First-principles data

Calculations on Sr4CaO5 (I4/m) with HSE06 hybrid DFT yield a calculated electronic band gap of 4.9 eV.
With r2SCAN+rVV10, we obtain for the (001) face of tetragonal Zr₃Ge (No. 86) a surface energy per unit area of 2.0 J/m².
With r2SCAN meta-GGA, we obtain for cubic ZrTaCo₄ (No. 216) a calculated electronic band gap of 0.0 eV.
Calculations on monoclinic ordered Ga₀.₂₅Al₀.₇₅N (No. 6) with HSE06 with spin-orbit coupling where it matters, over all directions yield an average electron effective mass of 0.29 m0.
With r2SCAN meta-GGA, we obtain for tetragonal Pd₆InBi (No. 123) a volume of 17 Å³/atom.
Calculations on the (201) face of tetragonal Sc₂Pt₂Sn (No. 127) with r2SCAN meta-GGA yield a surface energy per unit area of 1.2 J/m².
Calculations on Vac_{O}⁰ in double perovskite Ba₂CoWO₆ (O-rich growth conditions) with r2SCAN+U yield a formation enthalpy of 5.9 eV.
Calculations on the (110) face of tetragonal ZrCoGa₂ (No. 107) with RPBE yield a RPBE E_ads(N₂, molecular) of -0.53 eV.
With r2SCAN+U+rVV10, we obtain for 2H-BaNiO3 (P63/mmc) a ΔEf of -1.9 eV/atom.
Calculations on monticellite (CaMgSiO₄) (No. 62) with r2SCAN meta-GGA yield a density of 3.07 g/cc, a signed distance to the hull of all other phases (positive above) of -14 meV atom⁻¹ and a cohesive energy Ec of 6.04 eV/atom. As measured, CaMgSiO4 (Pnma) has a density of 3.047 g/cm³ (298 K).
Calculations on orthorhombic Sc₃BO₆ (No. 36) with HSE06 hybrid DFT yield a calculated electronic band gap of 5.6 eV.
With r2SCAN+rVV10, we obtain for the (100) face of triclinic ordered Hf₀.₈₇₅Zr₀.₁₂₅O₂ (No. 1) a surface energy per unit area of 1.7 J/m².